Relaxed structures from a DFT study of Cd on B's site in Al7BN8 (Cm)

They can include metastable forms and reference structures, such as a clean host or a free molecule. Learned potentials proposed many of the starting structures, and made any amorphous part.

A periodic cell (Al42B5CdN48, charge -2, net moment 1 μB), relaxed in DD-RSH-CAM with forces of up to 0.13 eV/Å left:
96
Lattice="9.7657 0 0.0055 4.8829 -9.1373 0.0027 -0.0177 0 -10.5579" pbc="T T T"
Al 4.888 -9.135 -10.549
N 7.99 -9.132 -10.505
Al 5.001 -6.082 -10.549
N 8.007 -3.055 -10.531
Al 9.878 -3.05 -10.537
Al 4.993 -0.008 -10.541
Al 7.378 -7.561 -9.706
N 10.408 -7.594 -9.699
Al 12.26 -7.587 -9.706
Al 2.486 -4.616 -9.672
Al 2.492 -1.563 -9.694
N 5.52 -1.552 -9.682
Al 7.369 -1.561 -9.662
N 5.486 -7.621 -9.632
N 10.364 -4.595 -9.633
N 5.485 -4.544 -9.625
Al 7.369 -4.53 -9.631
N 10.364 -1.509 -9.623
N 8.087 -7.296 -8.043
N 3.202 -1.829 -8.029
Al 4.836 -7.567 -7.872
Al 9.91 -7.554 -7.908
N 12.707 -7.473 -7.85
Al 9.82 -4.553 -7.853
Al 5.023 -1.581 -7.893
Al 9.723 -1.564 -7.863
N 3.022 -4.773 -7.83
Al 4.932 -4.59 -7.849
N 7.906 -4.355 -7.782
N 7.827 -1.672 -7.802
N 5.205 -9.134 -7.017
Cd 7.401 -9.129 -7.014
N 10.362 -9.133 -6.988
Al 12.267 -9.123 -6.959
N 5.534 -6.1 -6.989
N 10.592 -6.057 -7.011
B 12.211 -6.09 -7.044
Al 7.38 -5.991 -6.993
Al 2.505 -3.157 -6.999
N 5.719 -3.079 -6.991
B 7.324 -3.043 -7.009
N 10.422 -3.038 -6.998
N 12.744 -6.099 -5.516
N 7.885 -3.036 -5.391
Al 4.858 -6.102 -5.255
N 8.01 -6.096 -5.251
Al 9.903 -6.088 -5.256
Al 5.001 -3.052 -5.251
Al 9.78 -3.042 -5.271
Al 9.834 -9.133 -5.175
N 12.793 -9.116 -5.183
N 3.118 -3.065 -5.246
Al 0.009 0 -5.221
N 3.133 -0.004 -4.906
N 5.494 -7.61 -4.352
N 5.511 -4.592 -4.365
Al 7.387 -4.589 -4.367
N 10.396 -4.541 -4.36
Al 7.384 -7.559 -4.26
N 10.418 -7.591 -4.324
Al 12.29 -7.56 -4.296
Al 2.531 -4.608 -4.341
Al 2.5 -1.591 -4.262
N 5.524 -1.546 -4.324
Al 7.376 -1.507 -4.329
N 10.368 -1.54 -4.341
Al 4.915 -7.598 -2.577
Al 9.862 -7.593 -2.562
Al 4.919 -4.591 -2.596
Al 9.867 -4.571 -2.583
Al 4.95 -1.562 -2.561
Al 9.838 -1.504 -2.556
N 7.943 -4.687 -2.533
N 3.014 -4.328 -2.481
N 7.928 -1.431 -2.491
N 12.782 -7.875 -2.433
N 7.937 -7.428 -2.446
N 3.035 -1.668 -2.444
Al 12.317 -6.089 -1.799
N 5.555 -9.119 -1.713
Al 7.394 -9.118 -1.694
N 5.731 -6.084 -1.727
B 7.371 -6.07 -1.708
N 10.46 -6.076 -1.719
N 5.549 -3.081 -1.715
Al 7.386 -3.072 -1.7
B 2.481 -3.035 -1.7
N 10.575 -3.033 -1.722
N 5.692 -0.025 -1.732
B 7.353 -0.038 -1.705
N 7.88 -6.037 -0.17
N 2.98 -3.074 -0.155
N 7.895 -0.029 -0.105
Al 9.781 -6.087 -0.015
N 12.916 -6.089 -0.026
Al 4.879 -3.055 -0.004

A periodic cell (Al42B5CdN48, charge -3), relaxed in DD-RSH-CAM with forces of up to 0.16 eV/Å left:
96
Lattice="9.7657 0 0.0055 4.8829 -9.1373 0.0027 -0.0177 0 -10.5579" pbc="T T T"
Al 4.886 -9.132 -10.546
N 7.983 -9.127 -10.489
N 8 -3.06 -10.518
Al 9.872 -3.042 -10.53
Al 4.985 -0.016 -10.533
Al 7.38 -7.555 -9.697
N 10.408 -7.597 -9.703
Al 12.263 -7.586 -9.736
Al 2.491 -4.615 -9.7
Al 2.49 -1.554 -9.667
N 5.515 -1.557 -9.666
N 5.488 -7.618 -9.626
N 10.366 -4.591 -9.637
N 5.49 -4.548 -9.62
Al 7.372 -4.537 -9.622
Al 7.364 -1.57 -9.641
N 10.361 -1.504 -9.608
N 8.086 -7.297 -8.033
N 3.199 -1.821 -8
Al 4.832 -7.561 -7.867
Al 9.912 -7.554 -7.911
N 12.707 -7.481 -7.884
N 3.024 -4.764 -7.864
Al 9.824 -4.551 -7.856
Al 5.021 -1.58 -7.876
Al 4.933 -4.595 -7.844
N 7.91 -4.356 -7.773
N 7.828 -1.673 -7.784
Al 9.722 -1.563 -7.85
B 12.217 -6.089 -7.075
N 5.2 -9.131 -7.009
Cd 7.397 -9.123 -6.99
N 10.367 -9.129 -6.981
N 5.535 -6.099 -6.976
N 10.587 -6.056 -7.028
Al 7.38 -5.991 -6.978
Al 2.512 -3.172 -6.982
N 5.72 -3.08 -6.981
B 7.329 -3.041 -6.994
N 10.427 -3.04 -6.993
Al 12.273 -9.106 -6.945
N 12.732 -6.103 -5.609
N 7.894 -3.032 -5.384
Al 9.925 -6.088 -5.254
Al 9.794 -3.048 -5.259
Al 4.888 -9.133 -5.207
Al 9.85 -9.128 -5.161
N 12.792 -9.093 -5.163
Al 4.829 -6.104 -5.226
N 8.024 -6.098 -5.244
N 3.122 -3.09 -5.226
Al 5.002 -3.059 -5.237
N 3.146 -0.012 -4.894
N 5.513 -7.618 -4.352
N 5.528 -4.588 -4.361
Al 7.397 -4.591 -4.356
N 10.408 -4.545 -4.354
N 10.431 -7.588 -4.318
Al 2.567 -4.684 -4.288
N 5.528 -1.548 -4.316
Al 7.382 -1.496 -4.317
N 10.372 -1.539 -4.334
Al 7.395 -7.563 -4.248
Al 12.324 -7.488 -4.248
Al 2.508 -1.605 -4.248
Al 4.868 -7.568 -2.587
Al 9.888 -7.597 -2.553
Al 4.874 -4.622 -2.602
Al 9.892 -4.567 -2.575
Al 4.945 -1.574 -2.55
N 7.96 -4.694 -2.523
N 7.926 -1.467 -2.482
Al 9.832 -1.493 -2.547
N 12.757 -7.965 -2.385
N 7.954 -7.426 -2.436
N 2.989 -4.233 -2.429
N 3.032 -1.631 -2.428
Al 12.358 -6.087 -1.898
N 5.548 -9.102 -1.71
Al 7.387 -9.097 -1.684
N 5.756 -6.086 -1.718
B 7.381 -6.071 -1.703
N 10.48 -6.076 -1.72
N 5.543 -3.099 -1.711
Al 7.38 -3.094 -1.693
B 2.481 -2.995 -1.68
N 10.564 -3.01 -1.706
B 7.351 -0.075 -1.685
N 5.68 -0.05 -1.715
N 7.894 -6.038 -0.16
N 12.92 -6.088 -0.061
N 2.981 -3.046 -0.129
N 7.893 -0.054 -0.08
Al 5.019 -6.082 0.002
Al 9.796 -6.085 -0.024
Al 4.878 -3.059 -0.001

A periodic cell (Al42B5CdN48, net moment 1 μB), relaxed in DD-RSH-CAM:
96
Lattice="9.7657 0 0.0055 4.8829 -9.1373 0.0027 -0.0177 0 -10.5579" pbc="T T T"
Al 5.004 -6.074 -10.548
N 12.901 -6.092 -10.539
Al 9.887 -3.062 -10.545
N 8.018 -3.045 -10.542
N 3.116 0.001 -10.518
Al 5.001 0 -10.549
Al 7.374 -7.564 -9.727
N 10.405 -7.591 -9.687
Al 12.254 -7.589 -9.689
Al 2.491 -1.573 -9.731
N 5.521 -1.546 -9.69
Al 7.37 -1.548 -9.692
N 5.483 -7.625 -9.637
Al 2.482 -4.62 -9.644
N 10.362 -4.598 -9.621
N 5.479 -4.539 -9.624
Al 7.364 -4.517 -9.641
N 10.365 -1.511 -9.633
N 8.066 -7.295 -8.05
N 3.181 -1.841 -8.054
Al 4.836 -7.519 -7.903
Al 9.902 -7.543 -7.909
Al 5.019 -1.594 -7.912
Al 9.715 -1.618 -7.9
N 12.717 -7.49 -7.812
N 3.025 -4.789 -7.789
Al 4.937 -4.578 -7.85
Al 9.82 -4.559 -7.847
N 7.907 -4.349 -7.786
N 7.83 -1.648 -7.815
N 5.536 -6.095 -6.998
N 10.606 -6.065 -6.992
B 12.209 -6.084 -7.001
Al 7.38 -5.979 -6.996
Al 2.496 -3.158 -6.999
N 5.722 -3.071 -6.996
B 7.325 -3.053 -7.007
N 10.419 -3.041 -6.995
N 0.309 0 -7.015
Cd 2.64 0.001 -7.037
N 5.436 0 -6.993
Al 7.329 -0.001 -6.973
N 12.758 -6.097 -5.394
N 7.876 -3.04 -5.397
Al 4.883 -6.094 -5.276
N 8.005 -6.096 -5.257
Al 9.889 -6.088 -5.25
N 3.122 -3.041 -5.26
Al 5.007 -3.049 -5.254
Al 9.766 -3.043 -5.274
Al 0.034 0 -5.158
Al 4.925 0 -5.173
N 7.939 0 -5.228
N 3.09 0 -4.919
N 5.502 -4.598 -4.365
Al 7.382 -4.591 -4.371
Al 2.499 -4.546 -4.373
N 10.384 -4.54 -4.362
N 5.482 -7.587 -4.337
N 10.404 -7.602 -4.328
Al 12.259 -7.62 -4.34
Al 7.375 -7.541 -4.257
Al 2.492 -1.596 -4.26
N 5.521 -1.535 -4.331
Al 7.376 -1.518 -4.343
N 10.365 -1.55 -4.335
Al 4.961 -7.618 -2.553
Al 9.847 -7.586 -2.56
Al 4.965 -4.56 -2.588
Al 9.848 -4.577 -2.586
Al 4.963 -1.551 -2.563
Al 9.845 -1.518 -2.55
N 12.813 -7.747 -2.504
N 7.927 -7.432 -2.451
N 7.932 -4.678 -2.539
N 3.05 -4.46 -2.542
N 3.044 -1.705 -2.454
N 7.932 -1.391 -2.507
N 5.564 -9.136 -1.713
N 5.713 -6.08 -1.736
B 7.364 -6.067 -1.708
N 10.443 -6.075 -1.713
Al 12.277 -6.087 -1.702
B 2.48 -3.07 -1.711
N 5.56 -3.061 -1.716
Al 7.394 -3.05 -1.705
N 10.596 -3.057 -1.732
Al 2.519 0 -1.702
N 5.712 0.001 -1.746
B 7.354 -0.001 -1.726
N 7.867 -6.034 -0.176
N 2.984 -3.103 -0.179
N 7.894 0 -0.139
Al 9.768 -6.084 -0.008
Al 4.885 -3.053 -0.01
Al 0.021 0 -0.001
